Computed values

gaseous Co(MeCp)(CO), name: carbonyl(methylcyclopentadienyl)cobalt / ωB97M-V//ωB97X-D3(BJ) (remark: a ground state's spin is unsure) / adiabatic ionization energy (AIE): 7.06 eV
gaseous PhCOOH, name: benzoic acid / r²SCAN-D4//ωB97X-D3(BJ) / adiabatic ionization energy (AIE): 9.19 eV
gaseous Mo(CO)2(PH3), name: dicarbonyl(phosphine)molybdenum / ωB97M-V//ωB97X-D3(BJ) (remark: not checked against measurements; a ground state's spin is unsure) / adiabatic ionization energy (AIE): 6.84 eV
gaseous GaEt2Cl, name: chlorodiethylgallium / r²SCAN-D4//ωB97X-D3(BJ) (remark: not checked against measurements) / adiabatic ionization energy (AIE): 8.43 eV / electron affinity E(optimized neutral) − E(optimized anion): 0.59 eV / negative-ion vertical detachment energy: 1.54 eV
gaseous MnBr(CO)3, name: bromotricarbonylmanganese / ωB97M-V//ωB97X-D3(BJ) (remark: not checked against measurements; far from the other functionals) / adiabatic ionization energy (AIE): 6.75 eV
gaseous AlCl(Me-amd), name: chloro(N,N'-dimethylacetamidinato)aluminium / ωB97M-V//ωB97X-D3(BJ) (remark: not checked against measurements) / adiabatic ionization energy (AIE): 5.39 eV
gaseous Ni(CO)3(N2), name: tricarbonyl(dinitrogen)nickel / ωB97M-V//ωB97X-D3(BJ) (remark: not checked against measurements; far from the other functionals; the double hybrid and the other functionals disagree) / adiabatic ionization energy (AIE): 7.39 eV
gaseous MeN=CH2, name: N-methylmethanimine / r²SCAN-D4//ωB97X-D3(BJ) / adiabatic ionization energy (AIE): 8.73 eV